Computed values

Calculations on a free-standing (100) film of 8 cation layers cut from polar orthorhombic (Pca21) Hf0.5Zr0.5O2 (polar axis c, Hf and Zr in alternate planes, with 2 H2O taken up on each face per 26 Å² cell) with one-shot HSE06 on r²SCAN+rVV10 orbitals and geometries (remark: not checked against measurements; sensitive to the arrangement of H) yield a change in ionisation energy from the bare film (from the bulk band edge, mean of both faces) of -1.65 eV.